{"compound": "InGeTe3", "space_group": "R-3", "method": "r²SCAN+rVV10", "ρ_calc [g/cm³]": 5.95, "E_compound − E_competing phases [meV per atom]": -27, "cohesive energy [eV per atom]": 3.11}
{"compound": "tetragonal CaInSn2", "space_group": "P4/mmm", "method": "r²SCAN", "heat of formation [eV per atom]": -0.38}
{"compound": "CuPtPS2", "space_group": "Cmc21", "method": "r²SCAN, of the electrons alone, at long wavelengths", "index of refraction": 4.197, "Δn": 0.206}
{"compound": "cubic ScNi2Ga", "space_group": "Fm-3m", "method": "PBEsol, fully quasi-harmonic", "full-QHA αV/3 at room temperature (PBEsol) [ppm/K]": 15.6}
{"compound": "orthorhombic NdTiTaO6", "space_group": "Pna21", "method": "r²SCAN", "V/N [Å³ per atom]": 12.3}
{"compound": "tetragonal BaGeN2", "space_group": "I-42d", "method": "r²SCAN", "average electron effective mass [mₑ]": 1.03}
{"compound": "orthorhombic K2CuP", "space_group": "Cmcm", "method": "r²SCAN+rVV10", "frequency of the lowest Γ-point optical mode [cm-1]": 81, "highest zone-centre phonon wavenumber with the longitudinal-optical (LO) correction [cm-1]": 375}
{"compound": "NbSeBr", "space_group": "P63mc", "method": "HSE06", "calculated band gap [eV]": 1.25}
{"compound": "tetragonal Mg2Zn3SeS4", "space_group": "I-4m2", "method": "AMSET (r²SCAN's bands fitted to HSE06's, with spin-orbit coupling)", "polar optical phonon (POP) fraction of intrinsic hole scattering at room temperature [%]": 83}
{"compound": "trigonal LuCuSeS", "space_group": "P3m1", "method": "r²SCAN", "ρ_calc [g/cm³]": 6.92, "E_compound − E_competing phases [meV per atom]": 8, "cohesive energy [eV per atom]": 4.88}
{"compound": "trigonal KAu3S2", "space_group": "P-3m1", "method": "r²SCAN", "ρ_calc [g/cm³]": 7.10, "E_compound − E_competing phases [meV per atom]": 16, "cohesive energy [eV per atom]": 3.33}
{"compound": "Rb5Lu3F14", "space_group": "P4/mnc", "method": "r²SCAN", "remark": "without LO-TO splitting", "maximum zone-center phonon frequency (no LO-TO splitting) [cm-1]": 547}
{"compound": "rhombohedral Rb2Th2P3F", "space_group": "R-3m", "method": "r²SCAN", "ρ_calc [g/cm³]": 5.51, "E_compound − E_competing phases [meV per atom]": -5, "cohesive energy [eV per atom]": 4.78}
{"compound": "tetragonal NaInBr2", "space_group": "P4/mmm", "method": "r²SCAN+rVV10", "V/N [Å³ per atom]": 31.5}
{"compound": "orthorhombic ZnHfS3", "space_group": "Cmc21", "method": "r²SCAN+rVV10", "average electron effective mass [mₑ]": 0.84}
{"compound": "monoclinic Cs6W2MoO12", "space_group": "C2/m", "method": "r²SCAN, of the electrons alone, at long wavelengths", "index of refraction": 1.638, "Δn": 0.028}
{"compound": "monoclinic ordered InI0.5Br0.5", "space_group": "C2/m", "method": "r²SCAN", "total magnetic moment per atom [Bohr magnetons per atom]": 0.00}
{"compound": "MgGa2", "space_group": "P63/mmc", "method": "PBEsol", "lowest principal resistivity ρ_min at room temperature (phonon scattering only) [uOhm cm]": 16.80, "electrical resistivity anisotropy ratio (max/min)": 1.25, "electrical resistivity of a square nanowire 8 nm wide at room temperature [uOhm cm]": 30.0, "ρph(300 K) × density [μΩ cm g/cm³]": 88.7}
{"compound": "LiPd2Sb", "space_group": "Fm-3m", "method": "r²SCAN", "width of the photon-energy range with indefinite permittivity [eV]": 0.00, "smallest principal value of ħω_p [eV]": 6.94, "polarization-dependent reflectance difference (633 nm) [points]": 0, "plasma frequency anisotropy ωp,mid/ωp,max along the principal axes": 1}
{"compound": "rhombohedral NaAuF2", "space_group": "R-3m", "method": "r²SCAN", "heat of formation [eV per atom]": -1.89}
{"compound": "cubic Sc3HgN", "space_group": "Pm-3m", "method": "r²SCAN+rVV10", "heat of formation [eV per atom]": -1.28}
{"compound": "cubic LiPdTl2", "space_group": "Fm-3m", "method": "r²SCAN", "V/N [Å³ per atom]": 19.4}
{"compound": "cubic Rh4Cd3Sn", "space_group": "Im-3m", "method": "anisotropic Eliashberg theory in PBEsol", "superconducting transition temperature from anisotropic Eliashberg theory [K]": 0.0}
{"compound": "trigonal AcTh2BiSb2", "space_group": "P-3m1", "system": "wavelength: 633, thickness: 10", "method": "r²SCAN", "b* value": -8, "metric chroma (C*)": 8, "solar absorptivity of a planar surface [%]": 60, "light transmittance τv for a 10-nm-thick layer [%]": 45, "width of the photon-energy range with indefinite permittivity [eV]": 0.00}